DFT results

| Formula | Space group | Functional | Remark | Formation energy from the elements [eV per atom] | experiment |
|---|---|---|---|---|---|
| Pt2NiIn | P4/mmm | HSE06 | - | -0.5 | - |
| AlN₂STi₄ | P-6m2 | PBEsol | - | -1.5 | - |
| MoReS₈Sn₂ | P3m1 | WC | doubtful: it includes the strain energy of another functional's geometry | -0.3 | - |
| Co₂MoTa₂V | C2/m | r2SCAN | - | -0.1 | - |
| PRu₂Zn | P4/mmm | rev-vdW-DF2 | - | -0.2 | - |
| InS₈Sb₂Y | C2/m | SevenNet-l3i5+D3(BJ) (machine-learned potential) | doubtful: it relaxed to a cell whose proportions differ from the given one's by over 8% | -0.7 | - |
| Na₂RaS₄Si | I-42m | PBEsol | - | -1.3 | - |
| Be₄KLi₂NaP₂Sb₂ | Cm | optB88-vdW | doubtful: it includes the strain energy of another functional's geometry | -0.4 | - |
| YIn2AlN4 | Cmmm | SevenNet-0 (machine-learned potential) | - | -0.5 | - |
| Hf₂S₂Se₂Te₂Zr | C2/m | LDA | doubtful: it includes the strain energy of another functional's geometry | -1.3 | - |
| AgAlCuIn₃ | I2₁2₁2₁ | PBEsol | - | 0.0 | - |
| BaO₃P | C2/m | r2SCAN | - | -2.2 | - |
| AsCZr₂ | P6₃/mmc | PBEsol | - | -1.1 | - |
| Au₂CdCe | Fm-3m | rev-vdW-DF2 | doubtful: it includes the strain energy of another functional's geometry | -0.6 | - |
| B-tantalum pentoxide | - | HSE06 | - | -2.9 | Ta2O5 (orthorhombic): formation enthalpy -2048 kJ/mol, or -3.032 eV/atom |
| CrVO4-type GaPO4 | Cmcm | vdW-DF-C09 | - | -2.2 | GaPO4 (trigonal, P3121): formation enthalpy -1413 kJ/mol |
| N₂PRb | Fd-3m | rVV10 | - | -0.5 | - |
| Ba₂Ga₂O₅ | C2/m | r2SCAN | - | -2.5 | - |
| BaN₂O₂Sr₄ | C2/m | r2SCAN | - | -1.5 | - |
| Ga₄NP₂Sb | P3m1 | r2SCAN | - | -0.2 | - |
| Mo₂N₄Ru₂TiV₃ | C2 | PET-MAD-S 1.6 (machine-learned potential) | - | -0.6 | - |
| La₄N₃ | Pm-3m | optB88-vdW | - | -1.3 | - |
| Mo₅NbTa₂ | I4/mmm | PBEsol | - | -0.1 | - |
| AgAu | P-3m1 | r2SCAN+SOC | - | 0.0 | Ag0.5Au0.5 (alloy, Fm-3m): formation enthalpy -0.95 kcal/mol, or -0.0412 eV/atom (solid solution) |
| CF-type monocalcium aluminate | - | optB86b-vdW | doubtful: it includes the strain energy of another functional's geometry | -3.3 | CaAl2O4 (P21/c): formation enthalpy -2326.3 kJ/mol (298.15 K) |
| SnTiSe2Te2 | P3m1 | HSE06+D3(BJ) | - | -0.6 | - |
| SiZr₃ | Pm-3n | r2SCAN | - | -0.4 | SiZr3 (P42/n): formation enthalpy -52 kcal/mol, or -0.564 eV/atom (single crystal, 298.15 K) |
| LiSbTe₂ | R-3m | PET-OMAD-S+D3(BJ) (machine-learned potential) | - | -0.4 | - |
| CsNa₂Sb | R-3m | PBEsol | - | -0.4 | - |
| AgCu2 | P63/mmc | optB88-vdW | - | 0.1 | - |
| CMoW | P-3m1 | r2SCAN | - | 0.0 | - |
| Cu6SeS3 | R3 | PBEsol | - | -0.2 | - |